Simulation summary

hafnium(III) nitride (HfN) (Fm3̄m, no. 225), sodium impurity atoms dissolved, rich limits set by the pure elements or spontaneous vacancies, ignoring other compounds by PBEsol on r²SCAN geometries (remark: the same calculation in r2SCAN missed its lab check) → activation energy for Hf-vacancy-mediated diffusion at equilibrium under Hf-rich conditions, referenced to the most stable site 6.17 eV, equilibrium Ea for Hf-vacancy-assisted diffusion from the ground-state site, N-rich 4.27 eV